Computed values

## DyNiC$_{2}$ in Amm2, #38
PBE results
bulk modulus K: 159 GPa

## Pt6Sb in P4/mmm
r2SCAN results
bulk modulus K: 218 GPa